Compound, Space group, System, Method, Remark, ΔE_sub [eV]
monoclinic YHOS, "P2₁/m, #11", "Zr substituting for Y (Zr_Y), site fraction 1/8", PBEsol, -, 2.23
orthorhombic barium scandium copper telluride BaScCuTe₃, "Cmcm, #63", "La substituting for Ba (La_Ba), site fraction 1/6", PBEsol, -, 0.57
monoclinic lithium gold phosphide LiAuP₂, "C2/m, #12", "Cd substituting for Au (Cd_Au), site fraction 1/12", r2SCAN+SOC, doubtful: it includes the strain energy of another functional's geometry, 0.71
monoclinic FeNbO₄ (iron(III) niobate), "C2/m, #12", "N substituting for O (N_O) (site 2 of 4), site fraction 1/24", r2SCAN, not the ground state, 4.48
trigonal Pd-Au-Ni-Sn compound PdAuNiSn₂, "P3m1, #156", "Pb substituting for Sn (Pb_Sn) (next to 3 Ni and 3 Pd), site fraction 1/12", r2SCAN, -, 0.66
hexagonal niobium sulfide Nb₃S₄, "P6₃/m, #176", "Br substituting for S (Br_S) (6-fold site), site fraction 1/16", MS-B86bl, doubtful: it includes the strain energy of another functional's geometry, 1.98
tetragonal hafnium titanium chromium nitride Hf₂TiCrN₄, "I4̄m2, #119", "W substituting for Cr (W_Cr), site fraction 1/4", r2SCAN+rVV10, doubtful: it includes the strain energy of another functional's geometry, 1.57
tetragonal ordered Ta₀.₅Nb₀.₅Mo₃, "P4/mmm, #123", "Hf substituting for Nb (Hf_Nb), site fraction 1/4", r2SCAN, -, 0.24
ferroelectric lithium tantalate, "R3c, #161", "Ca substituting for Li (Ca_Li), site fraction 1/8", PBEsol, doubtful, -0.58
orthorhombic Tl₂PdFBr₃, "Amm2, #38", "I substituting for Br (I_Br) (site 1 of 2), site fraction 1/12", SevenNet-l3i5 (machine-learned potential), doubtful: it includes the strain energy of another functional's geometry, 0.30
hexagonal titanium iridium germanide Ti₃Ir₂Ge₃, "P6̄2m, #189", "Ga substituting for Ge (Ga_Ge), site fraction 1/9", r2SCAN, -, 0.06
SnSb2Te4, R-3m, "Hg substituting for Sb, 1 in 8", HSE06, doubtful: it includes the strain energy of another functional's geometry, 0.27
hexagonal hafnium vanadium germanide HfV₆Ge₆, "P6/mmm, #191", "Mo substituting for vanadium (Mo_V), site fraction 1/18", r2SCAN, doubtful, 0.59
rhombohedral indium tin selenide In₄SnSe₈, "R3m, #160", "Br substituting for Se (Br_Se) (next to 3 In), site fraction 1/16", HSE06, doubtful: it includes the strain energy of another functional's geometry, -0.56
tetragonal ordered Ta₀.₅Nb₀.₅Sn₂, "I4/mcm, #140", "As substituting for Sn (As_Sn), site fraction 1/16", r2SCAN-L, doubtful: it includes the strain energy of another functional's geometry, -0.34
CaYIn6, P4/mmm, "Sr substituting for Y, 1 in 4", PBEsol, -, 0.60